Computed values

MgHgO2 (#15), (001)-oriented surface, terminated by O over MgHg, from the bulk band edges by r2SCAN -> ionization potential 6.0 eV
Sr2Cu(PO4)2 (#12), (001)-oriented surface, terminated by O over O and Sr, from the bulk band edges by HSE06 -> ionization potential 7.4 eV
TlMnAs3S6 (#159), (11-20)-oriented surface, terminated by S over As (out of AsS) and S, from the bulk band edges by r2SCAN -> ionization potential 6.0 eV
rock-salt BaO (#225), (110)-oriented surface, terminated by BaO over BaO, from the bulk band edges by r2SCAN -> ionization potential 3.2 eV [observed: BaO (Fm-3m): ionisation energy 5 eV (photoemission threshold)]
Al2GeTe (#122), (101)-oriented surface, terminated by half a layer of Al over Te, from the bulk band edges by HSE06 -> ionization potential 5.1 eV
Y2Zr8O19 (#115), (001)-oriented surface, terminated by O over Y, from the bulk band edges by r2SCAN -> ionization potential 7.8 eV
Ba4PtTi2O10 (#64), (001)-oriented surface, terminated by half a layer of O over TiO2, from the bulk band edges by r2SCAN -> ionization potential 5.3 eV
RuP3O9 (#2), (01-1)-oriented surface, terminated by O over P, from the bulk band edges by HSE06 -> ionization potential 8.7 eV
CdInPS (R3m), (11-20) surface, ending in CdInPS over CdInPS, from the bulk band edges by r2SCAN+rVV10 -> ionization potential 5.7 eV
HgBeS2 (#33), (110)-oriented surface, terminated by HgS over HgS, from the bulk band edges by r2SCAN -> ionization potential 6.0 eV
CrMoO4F (#129), (101)-oriented surface, terminated by half a layer of Cr2O4 over Mo, from the bulk band edges by r2SCAN+U -> ionization potential 6.4 eV
Hg2ZnS3 (Cmc21), (110) surface, ending in HgS over HgS, from the bulk band edges by HSE06 -> ionization potential 6.1 eV
Ge7Si9 (#6), (001)-oriented surface, terminated by Ge2Si2 over GeSi3, Ge3Si, GeSi3, Ge2Si2 and GeSi3, from the bulk band edges by HSE06 -> ionization potential 5.2 eV
HfZrO4 (#115), (001)-oriented surface, terminated by O over Zr, from the bulk band edges by r2SCAN -> ionization potential 8.2 eV
BaLa2O4 (Pnma), (100) surface, ending in half a plane of Ba over O, from the bulk band edges by r2SCAN -> ionization potential 3.6 eV
Ba2InIrO6 (C2/m), (001) surface, ending in half a plane of In over BaO, from the bulk band edges by HSE06 -> ionization potential 4.7 eV
SrLaO2(O2) (#8), (100)-oriented surface, terminated by O over La, from the bulk band edges by HSE06 -> ionization potential 4.2 eV
Cu2InAlSeS3 (#1), (100)-oriented surface, terminated by Cu over S and Cu, from the bulk band edges by HSE06 -> ionization potential 6.0 eV
tetragonal Cu2CdGeSe4, (101)-oriented surface, terminated by half a layer of Cd over Se, from the bulk band edges by r2SCAN -> ionization potential 4.9 eV
Zn2GeAs4 (#62), (001)-oriented surface, terminated by 2 As over 2 Zn, from the bulk band edges by r2SCAN -> ionization potential 4.9 eV
RbHgSbSe3 (#14), (010)-oriented surface, terminated by half a layer of Hg over RbSe, from the bulk band edges by HSE06 -> ionization potential 4.3 eV
ScAl2F9 (P-3m1), (10-10) surface, ending in half a plane of F over AlF, 2 F and ScF, from the bulk band edges by HSE06 -> ionization potential 12.5 eV
LiSr4B3N6 (#229), (100)-oriented surface, terminated by half a layer of Sr over N, from the bulk band edges by r2SCAN (remark: The ionisation energy lies outside the usual range, so it may be wrong) -> ionization potential 1.6 eV
parawollastonite (CaSiO3) (#14), (100)-oriented surface, terminated by O over Si, 2 O and O, from the bulk band edges by HSE06 -> ionization potential 9.2 eV
β-Al2TiO5 (Cmcm), (100) surface, ending in Al2TiO5 over Al2TiO5, from the bulk band edges by HSE06 -> ionization potential 7.5 eV
YInO3 (#62), (100)-oriented surface, terminated by 2 O over YO, from the bulk band edges by HSE06 -> ionization potential 6.8 eV
Zn2Ge3O8 (#212), (100)-oriented surface, terminated by half a layer of Zn over Ge3O8, 2 Zn, Ge3O8, 2 Zn, Ge3O8, 2 Zn and Ge3O8, from the bulk band edges by r2SCAN -> ionization potential 7.5 eV
NbS2Cl2 (#12), (110)-oriented surface, terminated by Cl over S, from the bulk band edges by r2SCAN+rVV10 -> ionization potential 6.2 eV
CoInTiS3 (#11), (001)-oriented surface, terminated by S over TiS, from the bulk band edges by r2SCAN -> ionization potential 5.3 eV
C2H20CuLi2N6O22P6 (P-1), (100) surface, ending in H2O over O, from the bulk band edges by r2SCAN+rVV10 -> ionization potential 6.1 eV
Mg3HgS4 (#31), (110)-oriented surface, terminated by HgS over MgS, from the bulk band edges by HSE06 -> ionization potential 7.0 eV
Bi2O2(SO4) (#15), (20-1)-oriented surface, terminated by O over 2 O, from the bulk band edges by r2SCAN -> ionization potential 6.7 eV